compound & system & method & remark & result \\
\hline
wurtzite AlN with Mg on 16.7% of the cation sites and Ta on 8.33% of the cation sites & (0001) film at +2% biaxial strain, one quasi-random Al36Mg8Ta4N48 cell, single domain & GGA-PBEsol & not checked against measurements & elastic stiffness C$_{11}$ 291 GPa; elastic stiffness C$_{12}$ 110 GPa; elastic stiffness C$_{13}$ 109 GPa; elastic stiffness C$_{33}$ 201 GPa; elastic stiffness C$_{44}$ 104 GPa \\
amorphous In-Ga-Zn oxide (In:Ga:Zn = 2:2:1) & O atom (bonded to 2 In and 1 Ga; 3.73 Å from the defect) at interstitial H (charge -1; as a hydroxyl; nearest metals Ga at 2.3 Å, In at 2.7 Å, Ga at 2.9 Å, In at 2.9 Å and Ga at 2.9 Å) & LAK on r2SCAN geometries & such values missed their lab check; a learned potential made the glass; metals trap two of the electrons, and in HSE06 such forms are almost never as stable as charge +1 & ¹⁷O C_Q 4.21 MHz \\